First-principles data

crystal; space group; theory; result
Nd3TiSb5; P63/mcm; r²SCAN+rVV10; "wavelength (dip in reflectance) 520 nm; reflectance (dip in reflectance) 47 %"
La2GaGe3; Fmmm; DFT-r2SCAN; "nearest neighbours (Ga–Ge) 2.46 Å; nearest neighbours (La–Ge) 3.24 Å"